DFT results

We ran r2SCAN+rVV10 on orthorhombic Zn₃SbBr₃ (Pmm2, orthorhombic) and found that its volume is 29 Å³/atom.

When orthorhombic ZnNH₂Cl (I2₁2₁2₁, orthorhombic) is calculated with r2SCAN+rVV10, the volume is 13 Å³/atom.